DFT results

crystal & symmetry & method & result \\
\hline
AgSeS & P2/m & r²SCAN & plasma energy 4.55 eV; rms electron group velocity at E$_{F}$ 6.31 ×10⁵ m/s; interconnect figure of merit ρλ 15.2 ×10⁻¹⁶ Ω m²; minimum plasma frequency 4.08 eV; largest principal plasma frequency 5.07 eV; ρλ along the most favorable axis 12.4 ×10⁻¹⁶ Ω m² \\
Ti3Rh & Pm-3n & r²SCAN & plasma energy 3.14 eV; rms electron group velocity at E$_{F}$ 2.52 ×10⁵ m/s; interconnect figure of merit ρλ 13.5 ×10⁻¹⁶ Ω m²; degree of transport spin polarisation 6 % \\
Ti$_{2}$Ni$_{2}$Rh$_{2}$GaAl & P$\bar{4}$m2 & r²SCAN & plasma energy 1.89 eV; rms electron group velocity at E$_{F}$ 2.54 ×10⁵ m/s; interconnect figure of merit ρλ 37.8 ×10⁻¹⁶ Ω m²; minimum plasma frequency 1.68 eV; largest principal plasma frequency 2.25 eV; ρλ along the most favorable axis 28.3 ×10⁻¹⁶ Ω m² \\
VIrB$_{3}$ & Cmcm & r²SCAN & plasma energy 3.67 eV; rms electron group velocity at E$_{F}$ 3.77 ×10⁵ m/s; interconnect figure of merit ρλ 15.1 ×10⁻¹⁶ Ω m²; minimum plasma frequency 2.53 eV; largest principal plasma frequency 4.21 eV; ρλ along the most favorable axis 11.7 ×10⁻¹⁶ Ω m² \\
Y$_{6}$Pd$_{5}$Zn & Cmmm & r²SCAN & plasma energy 4.93 eV; rms electron group velocity at E$_{F}$ 5.67 ×10⁵ m/s; interconnect figure of merit ρλ 12.0 ×10⁻¹⁶ Ω m²; minimum plasma frequency 4.77 eV; largest principal plasma frequency 5.12 eV; ρλ along the most favorable axis 11.1 ×10⁻¹⁶ Ω m² \\
Pd$_{2}$PtAu$_{9}$ & P4/mmm & r²SCAN & plasma energy 6.74 eV; rms electron group velocity at E$_{F}$ 9.47 ×10⁵ m/s; interconnect figure of merit ρλ 10.8 ×10⁻¹⁶ Ω m²; minimum plasma frequency 6.63 eV; largest principal plasma frequency 6.96 eV; ρλ along the most favorable axis 9.96 ×10⁻¹⁶ Ω m² \\
Ru3S8 & R-3 & r²SCAN & plasma energy 1.89 eV; rms electron group velocity at E$_{F}$ 2.19 ×10⁵ m/s; interconnect figure of merit ρλ 31.8 ×10⁻¹⁶ Ω m²; minimum plasma frequency 1.86 eV; largest principal plasma frequency 1.95 eV; ρλ along the most favorable axis 30.9 ×10⁻¹⁶ Ω m² \\
Y$_{4}$Ni$_{6}$Al$_{23}$ & C2/m & r²SCAN & plasma energy 3.04 eV; rms electron group velocity at E$_{F}$ 4.73 ×10⁵ m/s; interconnect figure of merit ρλ 26.9 ×10⁻¹⁶ Ω m²; minimum plasma frequency 2.24 eV; largest principal plasma frequency 4.00 eV; ρλ along the most favorable axis 16.6 ×10⁻¹⁶ Ω m² \\
Ag$_{8}$InGa$_{4}$ & C2/m & r²SCAN & plasma energy 6.14 eV; rms electron group velocity at E$_{F}$ 8.94 ×10⁵ m/s; interconnect figure of merit ρλ 12.6 ×10⁻¹⁶ Ω m²; minimum plasma frequency 5.55 eV; largest principal plasma frequency 6.47 eV; ρλ along the most favorable axis 11.7 ×10⁻¹⁶ Ω m² \\
Sc$_{2}$HfGaC & P4/mmm & r²SCAN & plasma energy 3.27 eV; rms electron group velocity at E$_{F}$ 4.45 ×10⁵ m/s; interconnect figure of merit ρλ 20.5 ×10⁻¹⁶ Ω m²; minimum plasma frequency 3.10 eV; largest principal plasma frequency 3.59 eV; ρλ along the most favorable axis 17.1 ×10⁻¹⁶ Ω m² \\
Ba$_{4}$In$_{2}$N & I4$_{1}$/amd & r²SCAN & plasma energy 1.60 eV; rms electron group velocity at E$_{F}$ 2.45 ×10⁵ m/s; interconnect figure of merit ρλ 51.4 ×10⁻¹⁶ Ω m²; minimum plasma frequency 0.72 eV; largest principal plasma frequency 1.89 eV; ρλ along the most favorable axis 37.1 ×10⁻¹⁶ Ω m² \\
Pt$_{5}$AgSi & P4/mmm & r²SCAN & plasma energy 5.92 eV; rms electron group velocity at E$_{F}$ 5.43 ×10⁵ m/s; interconnect figure of merit ρλ 8.53 ×10⁻¹⁶ Ω m²; minimum plasma frequency 5.75 eV; largest principal plasma frequency 6.01 eV; ρλ along the most favorable axis 8.23 ×10⁻¹⁶ Ω m² \\
La$_{5}$Pb$_{3}$Se & P6$_{3}$/mcm & r²SCAN & plasma energy 1.19 eV; rms electron group velocity at E$_{F}$ 1.99 ×10⁵ m/s; interconnect figure of merit ρλ 73.9 ×10⁻¹⁶ Ω m²; minimum plasma frequency 1.00 eV; largest principal plasma frequency 1.51 eV; ρλ along the most favorable axis 48.8 ×10⁻¹⁶ Ω m² \\
CuGa$_{12}$Al$_{6}$ & R$\bar{3}$ & r²SCAN & plasma energy 5.33 eV; rms electron group velocity at E$_{F}$ 7.40 ×10⁵ m/s; interconnect figure of merit ρλ 13.8 ×10⁻¹⁶ Ω m²; minimum plasma frequency 5.32 eV; largest principal plasma frequency 5.34 eV; ρλ along the most favorable axis 13.7 ×10⁻¹⁶ Ω m² \\
Ni$_{2}$PtCu$_{2}$Zn$_{2}$ & C2/m & r²SCAN & plasma energy 5.15 eV; rms electron group velocity at E$_{F}$ 4.58 ×10⁵ m/s; interconnect figure of merit ρλ 9.65 ×10⁻¹⁶ Ω m²; minimum plasma frequency 5.08 eV; largest principal plasma frequency 5.26 eV; ρλ along the most favorable axis 9.25 ×10⁻¹⁶ Ω m² \\
Y4COS2 & P2/m & r²SCAN & plasma energy 3.91 eV; rms electron group velocity at E$_{F}$ 5.84 ×10⁵ m/s; interconnect figure of merit ρλ 19.9 ×10⁻¹⁶ Ω m²; minimum plasma frequency 3.69 eV; largest principal plasma frequency 4.18 eV; ρλ along the most favorable axis 17.8 ×10⁻¹⁶ Ω m² \\